When ZnMgSe2 [No. 156] is calculated with HSE06@PBE, the theoretical band gap is 2.64 eV.
We ran PBE0 on low cristobalite (SiO2) and found that its theoretical band gap is 8.12 eV. Experimentally, SiO2 (phase not stated) has a band gap of 9.0 eV (indirect).
We ran PBE on MoNb [No. 65] (+5.4% shear deformation between [010] and [001]) and found that its theoretical band gap is 0.00 eV.
We ran LDA on VTaSe5 [No. 107] (at 2 gigapascals) and found that its theoretical band gap is 0.00 eV.